First-principles data

| Compound | Space group | Theory | Remark | Result |
|---|---|---|---|---|
| Ir1 Mn1 Si1 | No. 62 | MACE-MPA-0 (machine-learned potential) | - | volume 14 Å^3/atom |
| Si1 Sn1 | No. 221 | PBEsol | doubtful: it includes the strain energy of another functional's geometry | relative energy E_rel (reference: P2/c structure) 165.8 meV per atom |